m-phase HfO2 (P21/c) containing aluminum at 6.25% and molybdenum at 3.12% of all cations, relaxed lattice parameters and positions (zero stress), one Hf29Al2MoO64 SQS, no configurational averaging by DFT-PBEsol (remark: not checked against measurements) → shortest pseudocubic lattice parameter 5.073 Å, median of the three pseudocubic lattice parameters 5.130 Å, max(apc, bpc, cpc) 5.278 Å